We ran DFT (PBEsol) on beryllium in P63/mmc, hexagonal (-1.6% isotropic strain within the (0001) plane) and found that its DOS within ~0.2 eV of E_F is 0.066 states/eV per atom, its E(ε) − E(0) is 5.517 meV/atom and its average in-plane stress (σ_xx + σ_yy)/2 (tensile > 0) is -5.998 GPa.
When VHfTaSe6 in P3m1 (+1.5% biaxial strain in the (0001) plane) is calculated with PBE+D3(BJ), the DOS within ~0.2 eV of E_F is 0.459 states/eV per atom, the spin polarization ratio near the Fermi energy is 39.21 %, the maximum atom-resolved spin moment is 1.230 μB, the E(ε) − E(0) is 3.953 meV/atom and the average in-plane stress (σ_xx + σ_yy)/2 (tensile > 0) is 1.960 GPa.